With WC, we obtain for the (11-20) surface of CdAl4Sb4S (space group R3m) (8.7 Å film) (remark: doubtful: it includes the strain energy of another functional's geometry) a surface formation energy of 0.58 J/m².
With r2SCAN+SOC, we obtain for the (11-20) surface of HfTaB4 (space group P6/mmm) (4.7 Å film) a surface formation energy of 3.16 J/m².
Calculations on the (112̄0) surface of trigonal Ga₂Cu₂ScY (space group P3̄m1) (4.2 Å thick layer) with r2SCAN+D3(BJ)-ATM (remark: doubtful: it includes the strain energy of another functional's geometry) yield a surface formation energy of 1.75 J/m².
Calculations on the (001) surface of tetragonal InScLa (space group P4/nmm) (7.8 Å thick layer) with r2SCAN+SOC yield a surface formation energy of 0.56 J/m².
Calculations on the (112̄0) surface of rhombohedral Zn₃Rh₄Mg (space group R3̄m) (4.2 Å thick layer) with N12 (remark: doubtful: it includes the strain energy of another functional's geometry) yield a surface formation energy of 1.79 J/m².
Calculations on the (11-20) surface of Al2NP (space group R3m) (3.5 Å film) with GGA-PBEsol yield a surface formation energy of 0.53 J/m².
Calculations on the (100) surface of tetragonal BiCa₄Te₂I (space group I4/mmm) (9.5 Å thick layer) with GGA-PBEsol yield a surface formation energy of 0.35 J/m².
Calculations on the (110) surface of tetragonal Al₄PtIr₃ (space group P4/mmm) (10.3 Å thick layer) with r²SCAN yield a surface formation energy of 2.15 J/m².
With MACE-MPA-0 (machine-learned potential), we obtain for the (112̄0) surface of trigonal Si₄CGe₃ (space group P3m1) (7.4 Å thick layer) a surface formation energy of 0.61 J/m².
Calculations on the (100) surface of tetragonal Zn₄BeS₅ (space group I4̄m2) (3.7 Å thick layer) with r²SCAN (remark: doubtful: it includes the strain energy of another functional's geometry) yield a surface formation energy of 0.44 J/m².
With HSE, we obtain for the (112̄0) surface of hexagonal BiSnTi₄N₂ (space group P6̄m2) (4.8 Å thick layer) (remark: doubtful: it includes the strain energy of another functional's geometry) a surface formation energy of 1.34 J/m².
Calculations on the (112̄0) surface of trigonal Ga₃BN₂P₂ (space group P3m1) (6.7 Å thick layer) with PET-OMat-S (machine-learned potential) yield a surface formation energy of 0.43 J/m².